DFT results

Q: What does RPBE//rev-vdW-DF2 give for conversion of the ring species cyclo[CCHCHCHCHCH]* to cyclo[CCCHCHCHCH]* with release of H* onto Ru(0001)?
A: The activation energy from the adsorbed reactant is 0.61 eV.

Q: What does r2SCAN-D4//ωB97X-D3(BJ) give for IrH(CO)3 + H2 → IrH3(CO)3 (gas phase, oxidative addition) (remark: the same calculation in ωB97M-V missed its lab check on transition metals' reaction enthalpies)?
A: The ΔH of reaction at 298 K is -84.8 kJ/mol.